crystal & space group & case & method & remark & largest spin moment on one atom [μB] \\
\hline
Ba1 Co1 O8 V2 & #147 & (10-10) surface plane, 13.4 Å film & r2SCAN+rVV10 & - & 0.805 \\
Na2SrCoO4 & I-4 & (100) surface, 8.5 Å film & PBEsol & - & 1.914 \\
As1 Ga2 In2 P3 & #1 & neutral vacancy on the Ga sublattice (site 4 of 4), 32-atom cell & r2SCAN & - & 0.387 \\
Al2 Ga1 In1 P4 & #160 & neutral vacancy on the Al sublattice (site 2 of 2), 32-atom cell & LDA & - & 0.435 \\
Mn1 N3 Sr3 & #176 & (0001) surface plane, 10.4 Å film & HSE06 & - & 1.734 \\
Cu1 K2 Se4 V1 & #70 & (1 0 0) surface plane, 6.9 Å film & PBEsol & doubtful: the run may have ended in a false, metastable or unconverged electronic or spin state & 1.950 \\
Ba3V2O8 & R-3m & Zr substituting for Ba (6-fold site), 8.33% Zr & PBEsol & doubtful: the cell's symmetry or starting geometry may have kept it from a lower structure & 0.222 \\
As1 Cr1 Se1 & #198 & (0 0 1) surface plane, 12.1 Å film & HSE06 & - & 3.191 \\
F6 In1 Mo1 Zn1 & #149 & - & HSE06 & - & 2.008 \\
Ba2SrO3 & Fddd & N substituting for O (site 1 of 2), 1 in 12 & HISS & doubtful: differences from other cells or methods may come from unequal k-meshes, smearings or other settings & 0.861 \\
Mn2IrN & P-6m2 & (11-20) surface, 11.9 Å film & HSEsol & - & 3.831 \\
RbMgMnCl6 & C2 & - & r2SCAN+rVV10 & - & 3.753 \\